Simulation summary

## Ga5BN6 (space group P-62m)
rev-vdW-DF2 results
remark: doubtful: the cell and its end members may not have kept one structure
enthalpy of mixing ΔH<sub>mix</sub> from the P-6m2 end members BN and GaN: 115.3 meV/atom

## orthorhombic Ga<sub>2</sub>BN<sub>3</sub> (space group Amm2)
RPA@r2SCAN results
remark: doubtful: the cell and its end members may not have kept one structure
enthalpy of mixing ΔH<sub>mix</sub> from the P-6m2 end members BN and GaN: 81.81 meV/atom